Simulation summary

Formula & Space group & Case & Functional & Remark & Result \\
\hline
N2 O1 Si2 & Cmc21, No. 36 & point defect P_Si, net spin 1 μB at charge -2 and 0 μB at charge -3, in a metastable form at charge -2 & HISS & it has rearranged away from the named sites; one charge is never the lowest (negative U); such values missed their lab check & FWHM at 0 K of the luminescence from hole capture by a centre of charge -3 0.57 eV \\
amorphous InGaZnO_x (In/Ga/Zn molar ratio 2/1/3) & - & O atom (bonded to 2 Ga and 2 Zn; 3.20 Å from the defect) at interstitial H (charge +1; as a hydroxyl; nearest metals Zn at 2.3 Å, Zn at 2.5 Å, Zn at 2.5 Å, Zn at 2.6 Å and Ga at 2.8 Å) & HSE06 on r2SCAN geometries & such values missed their lab check; a learned potential made the glass; the sign means little, as η is near 1 & ¹⁷O quadrupole coupling constant (C_Q) -2.84 MHz \\
aqueous [Sb(C2H4NO2)2(OH)(H2O)] & - & distorted pentagonal pyramidal, singlet, ligand bound by 2 amine N and 2 carboxyl O; ligand, in any protonation state: glycinate & B3LYP-D4/C-PCM with no outer waters & - & shortest Sb–O(carboxyl) bond length 2.358 Å; longest bonded Sb–O(carboxy) distance 2.418 Å; shortest Sb–N(amine) bond length 2.365 Å; longest Sb–N_amine bond length 2.402 Å; Sb–O(hydroxide) bond distance 2.012 Å; Sb–O distance to the aqua ligand 2.708 Å \\
Ru(acac)3* -> Ru(CH3C(O)CHC(CH2)O)(acac)2* + H* on Ru(0001), Al precoverage 13.2 per nm² & - & 1.59 nm² cell, acac: acetylacetonate & harmonic transition-state theory on optB88-vdW//rev-vdW-DF2 & the same calculation in rev-vdW-DF2 missed its lab check on clean surfaces' barriers; the surface itself rearranges; the search may have missed a lower arrangement of the layer; may be too fast, as any rise to the separated fragments isn't counted & log10(k_1/s⁻¹), forward step, T = 200 °C 6.4; log10(k_1/s⁻¹), forward step, T = 300 °C 7.5; log10(k_1/s⁻¹), forward step, T = 400 °C 8.3; log10 of the reactive sticking probability at 300 °C 0.0 \\